First-principles data

formula; space group; case; theory; result
CaBi2O6; P-31m, trigonal; -; HSE06; "lattice constant a 5.503 Å; lattice constant c 5.043 Å; density 6.955 g/cm³; mean distance to the nearest neighbour 2.131 Å; shortest distance between two atoms 2.094 Å"
NaCaClBr2; Cmcm; Te substituting for Br, 1 in 12; HSE06; "lattice constant a 4.215 Å; lattice constant b 13.73 Å; lattice constant c 10.08 Å; mean distance from the doped site to its 2 nearest neighbours 3.143 Å; change in volume per atom 2.398 %"
K3CuC4N4; R3c, rhombohedral; -; r2SCAN; "lattice constant a 9.647 Å; lattice constant c 17.03 Å"
YRhF6; R-3, rhombohedral; Pt dopant on a Rh site, 1 in 4; r2SCAN; "lattice constant a 5.241 Å; lattice constant c 14.75 Å; mean distance from the doped site to its 6 nearest neighbours 2.059 Å; change in volume per atom 0.594 %"
MgLaRhSi2; I-4m2, tetragonal; -; r2SCAN; "lattice constant a 4.168 Å; lattice constant c 10.85 Å; density 5.676 g/cm³; mean distance to the nearest neighbour 2.637 Å; shortest distance between two atoms 2.431 Å"
Ca2Ni3P4; P-4m2, tetragonal; -; r2SCAN; "lattice constant a 3.879 Å; lattice constant c 9.156 Å"
V2Ir9Zn; P4/mmm, tetragonal; Cr dopant on a vanadium site, 1 in 8; r2SCAN; "lattice constant a 3.817 Å; lattice constant c 11.45 Å; mean distance from the doped site to its 12 nearest neighbours 2.670 Å; change in volume per atom -0.162 %"
corundum-type In2O3; -; Li dopant on an In site, 25% Li; r2SCAN; "lattice constant a 5.465 Å; lattice constant c 14.35 Å; mean distance from the doped site to its 6 nearest neighbours 2.206 Å; change in volume per atom -2.989 %"